Simulation summary

We ran PET-MAD-S 1.6 (machine-learned potential) on K4Cu4SeS3 (space group Imm2) and found that its polycrystalline shear modulus in the Voigt-Reuss-Hill approximation is 27.62 GPa, its E_Hill is 67.94 GPa, its highest Γ-point phonon frequency of the simulation cell is 317.1 cm⁻¹, its ΔE_mix vs. P63/mmc KCuSe and P63/mmc KCuS is 5.532 meV per atom, its VRH Poisson's ratio is 0.230 and its isotropic aggregate VP is 4.649 km/s.
We ran SevenNet-l3i5+D3(BJ) (machine-learned potential) on Ga4SnAs2Se (space group I-42m) and found that its polycrystalline shear modulus in the Voigt-Reuss-Hill approximation is 15.71 GPa, its E_Hill is 43.40 GPa, its elastic constant C11 is 79.97 GPa, its elastic constant C12 is 54.80 GPa, its elastic constant C13 is 51.32 GPa and its elastic constant C33 is 72.99 GPa.
We ran PET-MAD-S 1.6 (machine-learned potential) on CsRhTe2 (space group R-3m) and found that its polycrystalline shear modulus in the Voigt-Reuss-Hill approximation is 19.81 GPa, its E_Hill is 50.93 GPa, its elastic constant C11 is 74.99 GPa, its elastic constant C12 is 18.82 GPa, its elastic constant C13 is 28.87 GPa and its elastic constant C33 is 54.20 GPa.
When GaAl2As2Bi (space group Cm) is calculated with DFT (PBEsol), the polycrystalline shear modulus in the Voigt-Reuss-Hill approximation is 32.80 GPa, the E_Hill is 82.99 GPa, the VRH Poisson's ratio is 0.265, the isotropic aggregate VP is 4.425 km/s, the transverse elastic wave velocity in the polycrystal is 2.501 km/s and the Debye temperature from elastic constants is 281.5 K.
We ran GFN1-xTB (tight binding) on In3Al2P4As (space group R3m) and found that its polycrystalline shear modulus in the Voigt-Reuss-Hill approximation is 25.28 GPa, its E_Hill is 67.35 GPa, its elastic constant C11 is 104.0 GPa, its elastic constant C12 is 50.12 GPa, its elastic constant C13 is 43.77 GPa and its elastic constant C33 is 118.3 GPa.
We ran SevenNet-0 (machine-learned potential) on RhAuAg4 (space group Pmmm) and found that its polycrystalline shear modulus in the Voigt-Reuss-Hill approximation is 15.00 GPa, its E_Hill is 42.87 GPa, its VRH Poisson's ratio is 0.429, its isotropic aggregate VP is 3.235 km/s, its transverse elastic wave velocity in the polycrystal is 1.139 km/s and its Debye temperature from elastic constants is 148.4 K.
When KNaSe (space group F-43m) is calculated with DFT-LDA, the polycrystalline shear modulus in the Voigt-Reuss-Hill approximation is 8.80 GPa, the E_Hill is 23.49 GPa, the highest Γ-point phonon frequency of the simulation cell is 190.1 cm⁻¹, the VRH Poisson's ratio is 0.335, the isotropic aggregate VP is 3.680 km/s and the transverse elastic wave velocity in the polycrystal is 1.835 km/s.
We ran PET-OMAD-S (machine-learned potential) on Pb3Se4 (space group C2/m) and found that its polycrystalline shear modulus in the Voigt-Reuss-Hill approximation is 10.42 GPa, its E_Hill is 27.96 GPa, its VRH Poisson's ratio is 0.342, its isotropic aggregate VP is 2.401 km/s, its transverse elastic wave velocity in the polycrystal is 1.177 km/s and its Debye temperature from elastic constants is 127.3 K.
When ZnInAsSe (space group R3m) is calculated with PET-OMat-S (machine-learned potential), the polycrystalline shear modulus in the Voigt-Reuss-Hill approximation is 24.24 GPa, the E_Hill is 62.56 GPa, the elastic constant C11 is 86.91 GPa, the elastic constant C12 is 33.29 GPa, the elastic constant C13 is 28.31 GPa and the elastic constant C33 is 93.60 GPa.
We ran PET-OMAD-S+D3(BJ) (machine-learned potential) on Ag2Ga2Te3S (space group C2) and found that its polycrystalline shear modulus in the Voigt-Reuss-Hill approximation is 15.47 GPa, its E_Hill is 40.96 GPa, its highest Γ-point phonon frequency of the simulation cell is 329.6 cm⁻¹, its ΔE_mix vs. I-42d AgGaS2 and I-42d AgGaTe2 is 12.02 meV per atom, its VRH Poisson's ratio is 0.324 and its isotropic aggregate VP is 3.107 km/s.
We ran PET-OMAD-S (machine-learned potential) on CuPt-ordered In2AsSb (space group R3m) and found that its polycrystalline shear modulus in the Voigt-Reuss-Hill approximation is 21.93 GPa, its E_Hill is 56.57 GPa, its elastic constant C11 is 77.47 GPa, its elastic constant C12 is 28.52 GPa, its elastic constant C13 is 26.59 GPa and its elastic constant C33 is 85.94 GPa.
When MgCdZn2Te2S2 (space group Cm) is calculated with SevenNet-0+D3(BJ) (machine-learned potential), the polycrystalline shear modulus in the Voigt-Reuss-Hill approximation is 13.10 GPa, the E_Hill is 36.28 GPa, the highest Γ-point phonon frequency of the simulation cell is 341.2 cm⁻¹, the ΔE_mix vs. Cm MgCdZn2S4 and Cm MgCdZn2Te4 is 42.58 meV per atom, the VRH Poisson's ratio is 0.385 and the isotropic aggregate VP is 3.851 km/s.
We ran MACE-MPA-0 (machine-learned potential) on K2GaYO4 (space group P2/m) and found that its polycrystalline shear modulus in the Voigt-Reuss-Hill approximation is 35.81 GPa, its E_Hill is 93.98 GPa, its VRH Poisson's ratio is 0.312, its isotropic aggregate VP is 5.553 km/s, its transverse elastic wave velocity in the polycrystal is 2.902 km/s and its Debye temperature from elastic constants is 394.7 K.
When NaLaIn2Cl6 (space group R3) is calculated with DFT (PBEsol), the polycrystalline shear modulus in the Voigt-Reuss-Hill approximation is 4.71 GPa, the E_Hill is 12.84 GPa, the elastic constant C11 is 27.24 GPa, the elastic constant C12 is 19.53 GPa, the elastic constant C13 is 11.58 GPa and the elastic constant C33 is 14.42 GPa.
When Sr2Si3Al (space group P-6m2) is calculated with DFT (PBEsol), the polycrystalline shear modulus in the Voigt-Reuss-Hill approximation is 35.23 GPa, the E_Hill is 86.93 GPa, the elastic constant C11 is 112.5 GPa, the elastic constant C12 is 56.33 GPa, the elastic constant C13 is 23.95 GPa and the elastic constant C33 is 76.74 GPa.
We ran PET-OMAD-S (machine-learned potential) on LiZr3 (space group P63/mmc) and found that its polycrystalline shear modulus in the Voigt-Reuss-Hill approximation is 29.81 GPa, its E_Hill is 78.58 GPa, its elastic constant C11 is 118.5 GPa, its elastic constant C12 is 53.69 GPa, its elastic constant C13 is 49.11 GPa and its elastic constant C33 is 108.0 GPa.
When TiVRu2 (space group P4/mmm) is calculated with PET-OMAD-S (machine-learned potential), the polycrystalline shear modulus in the Voigt-Reuss-Hill approximation is 94.68 GPa, the E_Hill is 249.7 GPa, the highest Γ-point phonon frequency of the simulation cell is 302.9 cm⁻¹, the ΔE_mix vs. Pm-3m VRu and Pm-3m TiRu is 10.75 meV per atom, the VRH Poisson's ratio is 0.319 and the isotropic aggregate VP is 6.222 km/s.
When In8P5Sb3 (space group Pm) is calculated with DFT (PBEsol), the polycrystalline shear modulus in the Voigt-Reuss-Hill approximation is 25.32 GPa, the E_Hill is 65.87 GPa, the VRH Poisson's ratio is 0.301, the empirically estimated Vickers hardness is 3.823 GPa, the isotropic aggregate VP is 4.121 km/s and the transverse elastic wave velocity in the polycrystal is 2.199 km/s.
We ran PET-OMAD-S (machine-learned potential) on ScHfV2P2 (space group I4mm) and found that its polycrystalline shear modulus in the Voigt-Reuss-Hill approximation is 75.88 GPa, its E_Hill is 196.5 GPa, its elastic constant C11 is 212.1 GPa, its elastic constant C12 is 174.3 GPa, its elastic constant C13 is 89.12 GPa and its elastic constant C33 is 309.8 GPa.
We ran MACE-MPA-0+D3(BJ) (machine-learned potential) on RbK4AuAs2 (space group R-3m) and found that its polycrystalline shear modulus in the Voigt-Reuss-Hill approximation is 6.67 GPa, its E_Hill is 18.13 GPa, its elastic constant C11 is 37.90 GPa, its elastic constant C12 is 18.02 GPa, its elastic constant C13 is 8.14 GPa and its elastic constant C33 is 47.70 GPa.
When ZnAl2SnO6 (space group P-3m1) is calculated with rVV10, the polycrystalline shear modulus in the Voigt-Reuss-Hill approximation is 55.30 GPa, the E_Hill is 138.5 GPa, the elastic constant C11 is 275.9 GPa, the elastic constant C12 is 106.0 GPa, the elastic constant C13 is 54.68 GPa and the elastic constant C33 is 71.22 GPa.
When Al4PAs3 (space group P-4m2) is calculated with GFN1-xTB (tight binding), the polycrystalline shear modulus in the Voigt-Reuss-Hill approximation is 30.16 GPa, the E_Hill is 78.94 GPa, the elastic constant C11 is 116.8 GPa, the elastic constant C12 is 33.45 GPa, the elastic constant C13 is 56.06 GPa and the elastic constant C33 is 94.98 GPa.
We ran MACE-MPA-0 (machine-learned potential) on InRh2Si (space group P4/mmm) and found that its polycrystalline shear modulus in the Voigt-Reuss-Hill approximation is 62.88 GPa, its E_Hill is 167.4 GPa, its elastic constant C11 is 330.9 GPa, its elastic constant C12 is 112.7 GPa, its elastic constant C13 is 102.0 GPa and its elastic constant C33 is 220.5 GPa.
When TaVN (space group P31m) is calculated with MACE-MPA-0 (machine-learned potential), the polycrystalline shear modulus in the Voigt-Reuss-Hill approximation is 89.21 GPa, the E_Hill is 239.2 GPa, the elastic constant C11 is 361.2 GPa, the elastic constant C12 is 182.9 GPa, the elastic constant C13 is 191.1 GPa and the elastic constant C33 is 401.4 GPa.
When marcasite FeS2 (space group Pnnm) (at 4 GPa) is calculated with r2SCAN meta-GGA, the polycrystalline shear modulus in the Voigt-Reuss-Hill approximation is 144.0 GPa, the E_Hill is 339.0 GPa, the VRH Poisson's ratio is 0.177, the isotropic aggregate VP is 8.526 km/s and the transverse elastic wave velocity in the polycrystal is 5.340 km/s. As measured, FeS2 (pyrite, Pa-3) at ambient pressure has a shear modulus of 132.5 GPa, a Young's modulus of 299.9 GPa, a Poisson's ratio of 0.137, a longitudinal speed of sound of 8 km/s (average velocity for the mineral) and a transverse speed of sound of 5.18 km/s.
We ran EAM (force field) on Co3PtNi2 (space group P3m1) and found that its polycrystalline shear modulus in the Voigt-Reuss-Hill approximation is 61.60 GPa, its E_Hill is 165.6 GPa, its elastic constant C11 is 274.9 GPa, its elastic constant C12 is 134.8 GPa, its elastic constant C13 is 116.0 GPa and its elastic constant C33 is 305.9 GPa.
When InGa2BAs4 (space group Pm) is calculated with MACE-MPA-0 (machine-learned potential), the polycrystalline shear modulus in the Voigt-Reuss-Hill approximation is 30.10 GPa, the E_Hill is 78.44 GPa, the VRH Poisson's ratio is 0.303, the empirically estimated Vickers hardness is 4.546 GPa, the isotropic aggregate VP is 4.535 km/s and the transverse elastic wave velocity in the polycrystal is 2.412 km/s.
When SrGeSn2O6 (space group Imm2) is calculated with SevenNet-0+D3(BJ) (machine-learned potential), the polycrystalline shear modulus in the Voigt-Reuss-Hill approximation is 46.25 GPa, the E_Hill is 123.0 GPa, the VRH Poisson's ratio is 0.330, the isotropic aggregate VP is 5.531 km/s, the transverse elastic wave velocity in the polycrystal is 2.787 km/s and the Debye temperature from elastic constants is 388.2 K.
When Al3NPAs (space group Imm2) is calculated with PET-OMat-S (machine-learned potential), the polycrystalline shear modulus in the Voigt-Reuss-Hill approximation is 54.55 GPa, the E_Hill is 137.2 GPa, the VRH Poisson's ratio is 0.258, the empirically estimated Vickers hardness is 8.237 GPa, the isotropic aggregate VP is 7.245 km/s and the transverse elastic wave velocity in the polycrystal is 4.138 km/s.
We ran DFT-LDA on wurtzite ZnSe and found that its polycrystalline shear modulus in the Voigt-Reuss-Hill approximation is 30.09 GPa, its E_Hill is 79.12 GPa, its elastic constant C11 is 113.8 GPa, its elastic constant C12 is 55.36 GPa and its elastic constant C13 is 41.77 GPa. Measurements on ZnSe (F-43m) find a shear modulus of 28.5 GPa (polycrystal) and a Young's modulus of 69 GPa.
We ran MACE-MPA-0 (machine-learned potential) on VIrCo (space group P63/mmc) and found that its polycrystalline shear modulus in the Voigt-Reuss-Hill approximation is 134.2 GPa, its E_Hill is 344.2 GPa, its elastic constant C11 is 436.0 GPa, its elastic constant C12 is 170.8 GPa, its elastic constant C13 is 142.2 GPa and its elastic constant C33 is 606.8 GPa.
When Cs2BaSrCl6 (space group P4/m) is calculated with PET-OMat-S+D3(BJ) (machine-learned potential), the polycrystalline shear modulus in the Voigt-Reuss-Hill approximation is 7.80 GPa, the E_Hill is 20.68 GPa, the highest Γ-point phonon frequency of the simulation cell is 229.0 cm⁻¹, the VRH Poisson's ratio is 0.325, the isotropic aggregate VP is 3.109 km/s and the transverse elastic wave velocity in the polycrystal is 1.584 km/s.